First-principles data

Within PET-OMat-S (machine-learned potential), SnSiC2 (P63mc) is found to have a lowest optical phonon at the zone centre (negative if imaginary) of 86.25 cm⁻¹.